{"compound": "the reaction cyclo[C(CO)CHCHCHCH]* → cyclo[C(CO)CCHCHCH]* + H* on Pt(111)", "method": "RPBE//rev-vdW-DF2", "transition-state energy relative to the adsorbed reactant [eV]": 1.25, "transition-state energy relative to the gas-phase reactant [eV]": -0.15}
{"compound": "reaction Sc(Me-amd)3* → Sc(Me-amd)2* + Me-amd* on Sc/Si-terminated ScSi(010) (axes c < a < b)", "system": "Me-amd: N,N'-dimethylacetamidinate", "method": "RPBE//rev-vdW-DF2", "remark": "DFT didn't follow the whole path", "transition-state energy relative to the adsorbed reactant [eV]": 0.87, "transition-state energy relative to the gas-phase reactant [eV]": 0.00}
{"compound": "reaction SiH3N(CH3)2* → N(CH3)2* + SiH3* on Si-terminated IrSi(011) (axes b < a < c) precovered with 5.1 F per nm²", "system": "A = 1.57 nm²", "method": "rev-vdW-DF2", "remark": "this method missed its lab check on clean surfaces' barriers; it may split as it lands; the surface itself rearranges; only an estimate, as no saddle converged", "transition-state energy relative to the adsorbed reactant [eV]": 0.87}
{"compound": "AlCl3* → AlCl2* + Cl* on Al/Ir-terminated IrAl(110) with 7.8 Cl/nm² preadsorbed", "system": "A = 1.02 nm²", "method": "rev-vdW-DF2", "remark": "this method missed its lab check on clean surfaces' barriers; an adsorbed state may be short-lived; it may split as it lands; the layer rearranges into a higher form than its reference, and a lower one may exist; only an estimate, as no saddle converged; the reactant is unbound in this method, so this means little", "transition-state energy relative to the adsorbed reactant [eV]": 0.39}